Calculated properties

Within rVV10, a neutral Cl interstitial in La2H2Cl3I in P3m1 (32-atom cell, from the pure elements) is found to have a formation energy of 1.0 eV.
A neutral Cu-on-Al antisite (next to 8 Al, 1 Mo and 3 Ta) in TaMoCuAl8 in Cm (33-atom cell, from the pure elements) was studied in r2SCAN-L (remark: doubtful: it includes the strain energy of another functional's geometry), where its formation energy equals 0.6 eV.
The neutral point defect Pb_Pd in PdPbCs₂Cl₆ in Fm3̄m (40-atom simulation cell, with respect to the elemental phases) was studied in DFT (r2SCAN), where its formation energy equals -1.6 eV.
The neutral point defect V_Mg (9-fold site) in Ga₂Mg₄N in I4₁/amd (28-atom simulation cell, with respect to the elemental phases) was studied in BEEF-vdW (remark: doubtful: it includes the strain energy of another functional's geometry), where its formation energy equals 1.1 eV.
The neutral point defect V_F in WNaCs₂F₆ in Fm3̄m (30-atom simulation cell, with respect to the elemental phases) was studied in rev-vdW-DF2 (remark: doubtful: it includes the strain energy of another functional's geometry), where its formation energy equals 5.9 eV.
The neutral point defect Al_Sc (site 2 of 2) in AlSc₄YN₆ in C2/m (36-atom simulation cell, with respect to the elemental phases) was studied in DFT (r2SCAN), where its formation energy equals 2.1 eV.
The neutral point defect V_Mn (site 2 of 2) in trimanganese tetraoxide (Mn₃O₄) in I4₁/a (28-atom supercell, O-rich conditions) was studied in AM05 (remark: doubtful: it includes the strain energy of another functional's geometry), where its formation energy equals -2.1 eV.
Within DFT (r2SCAN), the neutral point defect Ni_Mn in Ni₃Mn in I4/mmm (32-atom supercell, Mn-rich conditions) (remark: not the ground state) is found to have a formation energy of 0.7 eV.
The neutral point defect V_Al (5-fold site) in Al₂AgMgSr in Imm2 (25-atom simulation cell, with respect to the elemental phases) was studied in DFT (PBEsol), where its formation energy equals 1.0 eV.
Within DFT (r2SCAN), a neutral Al interstitial in CoAl2 in P4/mmm (24-atom cell, Al-rich) is found to have a formation energy of 1.3 eV.
The neutral point defect Gaᵢ in ordered In₀.₂₅Ga₀.₇₅P₀.₇₅Sb₀.₂₅ in Pmm2 (32-atom simulation cell, with respect to the elemental phases) was studied in optB86b-vdW (remark: doubtful: it includes the strain energy of another functional's geometry), where its formation energy equals 2.5 eV.
A neutral H vacancy (2-fold site) in Sr2H3B5O11 in C2 (42-atom cell, from the pure elements) was studied in DFT (r2SCAN), where its formation energy equals 2.9 eV.
A neutral Ta vacancy (next to 4 Ta and 12 V) in TiTa3V8 in P3m1 (36-atom cell, from the pure elements) was studied in DFT (r2SCAN), where its formation energy equals 6.0 eV.
Within hybrid DFT (HSE06), a neutral Sn-on-Pb antisite (site 3 of 3) in Pb6SnS7 in Immm (28-atom cell, from the pure elements) (remark: doubtful: it includes the strain energy of another functional's geometry) is found to have a formation energy of 0.5 eV.
The neutral point defect Zr_Co (site 1 of 5) in Co₃ZrSi₂ in C2/m (36-atom simulation cell, with respect to the elemental phases) was studied in DFT (PBEsol), where its formation energy equals 2.0 eV.
A neutral Mo vacancy (14-fold site) in Ta5Mo4Fe in P4/mmm (40-atom cell, from the pure elements) was studied in DFT (PBEsol), where its formation energy equals 3.3 eV.
Within DFT (r2SCAN), a neutral O vacancy (site 2 of 3) in LiBa5Nb4O15 in R-3m (25-atom cell, from the pure elements) is found to have a formation energy of 5.9 eV.
Within r2SCAN-L, the neutral point defect V_O (next to 1 Zn) in Zn₂CaNa₂O₄ in C2/m (27-atom simulation cell, with respect to the elemental phases) (remark: doubtful: it includes the strain energy of another functional's geometry) is found to have a formation energy of 4.4 eV.
A neutral Cd vacancy (site 1 of 3) in MgCd6ZnSe8 in P-42m (32-atom cell, from the pure elements) was studied in DFT (PBEsol), where its formation energy equals 3.5 eV.
Within DFT (r2SCAN), a neutral O vacancy (site 1 of 4) in Ba3TaSn2O9 in P2/m (30-atom cell, from the pure elements) is found to have a formation energy of 2.4 eV.
Within DFT (r2SCAN), the neutral point defect V_Cr in CrNb₂ in I4/mmm (27-atom supercell, Cr-rich conditions) is found to have a formation energy of 1.5 eV.
The neutral point defect V_Sc in Cu₂ScCaGe₂ in P3̄m1 (24-atom simulation cell, with respect to the elemental phases) was studied in BEEF-vdW (remark: doubtful: it includes the strain energy of another functional's geometry), where its formation energy equals 2.6 eV.
The neutral point defect Sᵢ in ordered W₀.₇₅Mo₀.₂₅S₁.₅Se₀.₅ in P6̄m2 (36-atom simulation cell, with respect to the elemental phases) was studied in PET-OMat-S (machine-learned potential) (remark: doubtful: it includes the strain energy of another functional's geometry), where its formation energy equals 1.8 eV.
A neutral Mg vacancy in RbNaMg2Bi2 in P4mm (24-atom cell, from the pure elements) was studied in MACE-MPA-0 (machine-learned potential), where its formation energy equals 1.5 eV.
Within hybrid DFT (HSE06), the neutral point defect V_Hf in ordered Hf₀.₅Zr₀.₅Sb₀.₅As₀.₅ in P6̄m2 (32-atom simulation cell, with respect to the elemental phases) (remark: doubtful: it includes the strain energy of another functional's geometry) is found to have a formation energy of 2.5 eV.
The neutral point defect Sᵢ in ordered In₀.₅Ga₀.₅S₀.₂₅Se₀.₇₅ in P3m1 (48-atom simulation cell, with respect to the elemental phases) was studied in DFT-LDA (remark: doubtful: it includes the strain energy of another functional's geometry), where its formation energy equals 0.9 eV.
The neutral point defect V_K in CoBaKH₆ in F4̄3m (36-atom simulation cell, with respect to the elemental phases) was studied in DFT (PBEsol), where its formation energy equals 3.0 eV.
Within PET-OMat-S (machine-learned potential), the neutral point defect Si_Ge (site 2 of 2) in Sn₅Ge₂Si₅ in P3m1 (36-atom simulation cell, with respect to the elemental phases) is found to have a formation energy of 0.1 eV.
A neutral N vacancy (site 1 of 4) in Zr4NbCN4 in R3m (30-atom cell, from the pure elements) was studied in DFT (PBEsol) (remark: doubtful: it relaxed to a cell whose proportions differ from the given one's by over 8%), where its formation energy equals 3.2 eV.
The neutral point defect V_B (3-fold site) in Co₂TiB₄ in Immm (35-atom simulation cell, with respect to the elemental phases) was studied in MS-B86bl (remark: doubtful: it includes the strain energy of another functional's geometry), where its formation energy equals 2.5 eV.
A neutral Al vacancy (site 6 of 6) in Al3NP2 in P3m1 (48-atom cell, from the pure elements) was studied in DFT (PBEsol), where its formation energy equals 5.3 eV.
The neutral point defect V_Ga (8-fold site) in Ga₃AgPt₄Ca₂ in P4̄m2 (30-atom simulation cell, with respect to the elemental phases) was studied in r2SCAN+SOC, where its formation energy equals 1.6 eV.